First-principles data

ordered ZrS₁.₅Te₀.₅ (No. 156), +1% isotropic strain within the (0001) plane | r²SCAN+rVV10 | strain component in the direction normal to (0001): -0.542 %
ZrSiC2 (P3m1), -2.4% biaxial strain in the (0001) plane | r2SCAN meta-GGA | strain component in the direction normal to (0001): 2.225 %
ordered Sn₀.₅Ge₀.₅Se₀.₅Te₀.₅ (No. 160), -3% isotropic strain within the (0001) plane | r2SCAN meta-GGA | strain component in the direction normal to (0001): 5.444 %
ordered W₀.₇₅Mo₀.₂₅S₀.₇₅Se₁.₂₅ (No. 156), -2% isotropic strain within the (0001) plane | r²SCAN+D3(BJ) | strain component in the direction normal to (0001): 0.806 %